{"compound": "Nb5Ir", "space_group": "Cmmm", "method": "DFT-r2SCAN", "elastic tensor component C44 [GPa]": 72.4, "elastic tensor component C55 [GPa]": 106, "elastic tensor component C66 [GPa]": 81.3}
{"compound": "strontium nickelate", "space_group": "P63mc", "method": "r²SCAN+U", "elastic tensor component C11 [GPa]": 177, "elastic tensor component C12 [GPa]": 53.2, "elastic tensor component C13 [GPa]": 20.3, "elastic tensor component C33 [GPa]": 225, "elastic tensor component C44 [GPa]": -0.5}
{"compound": "Ba5(BO3)3(CN)", "space_group": "C2221", "method": "DFT-r2SCAN", "elastic tensor component C11 [GPa]": 124, "elastic tensor component C12 [GPa]": 44.7, "elastic tensor component C13 [GPa]": 52.3, "elastic tensor component C22 [GPa]": 92.5, "elastic tensor component C23 [GPa]": 46.7, "elastic tensor component C33 [GPa]": 99.7}
{"compound": "Ca2Ag3Ga", "space_group": "Cm", "method": "DFT-r2SCAN", "elastic tensor component C46 [GPa]": 4.5}
{"compound": "C10H13BiCl2O2", "space_group": "P-1", "method": "r²SCAN+rVV10", "elastic tensor component C45 [GPa]": -0.5, "elastic tensor component C46 [GPa]": 0.1, "elastic tensor component C56 [GPa]": 0.5}
{"compound": "Na3In(PO4)2", "space_group": "C2/m", "method": "DFT-r2SCAN", "elastic tensor component C11 [GPa]": 163, "elastic tensor component C12 [GPa]": 37.0, "elastic tensor component C13 [GPa]": 46.6, "elastic tensor component C22 [GPa]": 180, "elastic tensor component C23 [GPa]": 45.9, "elastic tensor component C33 [GPa]": 136}
{"compound": "Ni3Cu", "space_group": "Pmmn", "method": "DFT-r2SCAN", "elastic tensor component C44 [GPa]": 86.4, "elastic tensor component C55 [GPa]": 57.9, "elastic tensor component C66 [GPa]": 59.7}
{"compound": "manganese selenate", "space_group": "Pnma", "method": "r²SCAN+U", "elastic tensor component C11 [GPa]": 144, "elastic tensor component C12 [GPa]": 49.0, "elastic tensor component C13 [GPa]": 55.6, "elastic tensor component C22 [GPa]": 84.9, "elastic tensor component C23 [GPa]": 33.4, "elastic tensor component C33 [GPa]": 82.6}
{"compound": "monoclinic LiV2(PO4)3", "method": "r²SCAN+U", "elastic tensor component C46 [GPa]": -6.0}
{"compound": "InCr5S8", "space_group": "P1", "method": "DFT-r2SCAN", "elastic tensor component C24 [GPa]": -11.4, "elastic tensor component C25 [GPa]": -0.3, "elastic tensor component C26 [GPa]": 3.0, "elastic tensor component C34 [GPa]": -4.2, "elastic tensor component C35 [GPa]": -1.4, "elastic tensor component C36 [GPa]": 0.3}
{"compound": "Cs2SeCl6", "space_group": "Fm-3m", "method": "r²SCAN+rVV10", "elastic tensor component C11 [GPa]": 24.8, "elastic tensor component C12 [GPa]": 11.7, "elastic tensor component C44 [GPa]": 11.3}
{"compound": "LaNiSn", "space_group": "Pnma", "method": "DFT-r2SCAN", "elastic tensor component C11 [GPa]": 121, "elastic tensor component C12 [GPa]": 46.3, "elastic tensor component C13 [GPa]": 59.9, "elastic tensor component C22 [GPa]": 123, "elastic tensor component C23 [GPa]": 50.0, "elastic tensor component C33 [GPa]": 83.0}
{"compound": "La2PdCu4Ga3", "space_group": "P-4m2", "method": "DFT-r2SCAN", "elastic tensor component C11 [GPa]": 133, "elastic tensor component C12 [GPa]": 66.6, "elastic tensor component C13 [GPa]": 87.1, "elastic tensor component C33 [GPa]": 120, "elastic tensor component C66 [GPa]": 10.9}
{"compound": "InSn2Bi", "space_group": "I4/mmm", "method": "r²SCAN+rVV10", "elastic tensor component C11 [GPa]": 110, "elastic tensor component C12 [GPa]": 23.3, "elastic tensor component C13 [GPa]": 22.6, "elastic tensor component C33 [GPa]": 113, "elastic tensor component C44 [GPa]": 3.8, "elastic tensor component C66 [GPa]": 1.1}
{"compound": "Pb2InI5", "space_group": "I4/mcm", "method": "r²SCAN+rVV10", "elastic tensor component C11 [GPa]": 35.9, "elastic tensor component C12 [GPa]": 18.0, "elastic tensor component C13 [GPa]": 12.9, "elastic tensor component C33 [GPa]": 30.1, "elastic tensor component C44 [GPa]": 8.4, "elastic tensor component C66 [GPa]": 17.2}
{"compound": "C6H14Cl4N4", "space_group": "Pnnm", "method": "r²SCAN+rVV10", "elastic tensor component C44 [GPa]": 13.3, "elastic tensor component C55 [GPa]": 2.6, "elastic tensor component C66 [GPa]": 15.5}
{"compound": "SrY2In3", "space_group": "P4/mmm", "method": "DFT-r2SCAN", "elastic tensor component C11 [GPa]": 55.9, "elastic tensor component C12 [GPa]": 45.2, "elastic tensor component C13 [GPa]": 40.8, "elastic tensor component C33 [GPa]": 64.5, "elastic tensor component C44 [GPa]": 38.8, "elastic tensor component C66 [GPa]": 42.5}
{"compound": "Mg3Cu4Al7", "space_group": "C2/m", "method": "DFT-r2SCAN", "elastic tensor component C44 [GPa]": 59.0, "elastic tensor component C55 [GPa]": 36.2, "elastic tensor component C66 [GPa]": 43.2, "elastic tensor component C15 [GPa]": -9.0, "elastic tensor component C25 [GPa]": 5.7, "elastic tensor component C35 [GPa]": -3.0}
{"compound": "BaEr2NiO5", "space_group": "Immm", "method": "r²SCAN+U", "elastic tensor component C11 [GPa]": 304, "elastic tensor component C12 [GPa]": 54.7, "elastic tensor component C13 [GPa]": 121, "elastic tensor component C22 [GPa]": 298, "elastic tensor component C23 [GPa]": 75.5, "elastic tensor component C33 [GPa]": 264}
{"compound": "ScMnSi2", "space_group": "Pbam", "method": "DFT-r2SCAN", "elastic tensor component C11 [GPa]": 204, "elastic tensor component C12 [GPa]": 16.9, "elastic tensor component C13 [GPa]": 57.9, "elastic tensor component C22 [GPa]": 219, "elastic tensor component C23 [GPa]": 57.6, "elastic tensor component C33 [GPa]": 291}
{"compound": "La3Y13O24", "space_group": "P1", "method": "DFT-r2SCAN", "elastic tensor component C11 [GPa]": 218, "elastic tensor component C12 [GPa]": 98.9, "elastic tensor component C13 [GPa]": 99.9, "elastic tensor component C22 [GPa]": 224, "elastic tensor component C23 [GPa]": 101, "elastic tensor component C33 [GPa]": 227}
{"compound": "SrAu2Al3", "space_group": "C2/m", "method": "DFT-r2SCAN", "elastic tensor component C44 [GPa]": 49.1, "elastic tensor component C55 [GPa]": 34.8, "elastic tensor component C66 [GPa]": 43.6, "elastic tensor component C15 [GPa]": -1.1, "elastic tensor component C25 [GPa]": 3.3, "elastic tensor component C35 [GPa]": -5.7}
{"compound": "BaYCuSe3", "space_group": "Cmcm", "method": "r²SCAN+rVV10", "elastic tensor component C11 [GPa]": 111, "elastic tensor component C12 [GPa]": 37.2, "elastic tensor component C13 [GPa]": 22.1, "elastic tensor component C22 [GPa]": 76.6, "elastic tensor component C23 [GPa]": 32.5, "elastic tensor component C33 [GPa]": 111}
{"compound": "Y5Mg8Cu5", "space_group": "Pmma", "method": "DFT-r2SCAN", "elastic tensor component C44 [GPa]": 34.8, "elastic tensor component C55 [GPa]": 25.3, "elastic tensor component C66 [GPa]": 45.4}
{"compound": "C12H9Br2NO2S", "space_group": "P-1", "method": "r²SCAN+rVV10", "elastic tensor component C24 [GPa]": 6.3, "elastic tensor component C25 [GPa]": 0.1, "elastic tensor component C26 [GPa]": 0.8, "elastic tensor component C34 [GPa]": 2.1, "elastic tensor component C35 [GPa]": -4.6, "elastic tensor component C36 [GPa]": 0.5}
{"compound": "Hf5N2", "space_group": "C2/c", "method": "DFT-r2SCAN", "elastic tensor component C44 [GPa]": 117, "elastic tensor component C55 [GPa]": 97.9, "elastic tensor component C66 [GPa]": 92.6, "elastic tensor component C15 [GPa]": -9.6, "elastic tensor component C25 [GPa]": 16.0, "elastic tensor component C35 [GPa]": -15.2}
{"compound": "SrLa2RhO6", "space_group": "P21/c", "method": "DFT-r2SCAN", "elastic tensor component C44 [GPa]": 49.0, "elastic tensor component C55 [GPa]": 35.1, "elastic tensor component C66 [GPa]": 70.4, "elastic tensor component C15 [GPa]": -0.2, "elastic tensor component C25 [GPa]": -21.3, "elastic tensor component C35 [GPa]": 11.5}
{"compound": "Ba2CuAs2", "space_group": "C2/m", "method": "r²SCAN+rVV10", "elastic tensor component C46 [GPa]": 4.2}
{"compound": "(NH4)2SnCl6", "space_group": "Fm-3m", "method": "r²SCAN+rVV10", "elastic tensor component C11 [GPa]": 23.6, "elastic tensor component C12 [GPa]": 13.8, "elastic tensor component C44 [GPa]": 8.6, "observed": "C11 = 21.7 GPa (cubic, single crystal, 292 K), C12 = 9.5 GPa (cubic, single crystal, 292 K), C44 = 10.6 GPa (cubic, single crystal, 292 K)"}
{"compound": "SrCuAs2", "space_group": "Cmcm", "method": "DFT-r2SCAN", "elastic tensor component C11 [GPa]": 99.3, "elastic tensor component C12 [GPa]": 43.1, "elastic tensor component C13 [GPa]": 56.7, "elastic tensor component C22 [GPa]": 137, "elastic tensor component C23 [GPa]": 37.6, "elastic tensor component C33 [GPa]": 115}
{"compound": "Cs4In2S5", "space_group": "P-1", "method": "r²SCAN+rVV10", "elastic tensor component C44 [GPa]": 8.6, "elastic tensor component C55 [GPa]": 6.6, "elastic tensor component C66 [GPa]": 9.0, "elastic tensor component C14 [GPa]": -2.2, "elastic tensor component C15 [GPa]": 5.3, "elastic tensor component C16 [GPa]": 0.9}
{"compound": "ZnPtF6", "space_group": "R-3", "method": "DFT-r2SCAN", "elastic tensor component C15 [GPa]": -0.1}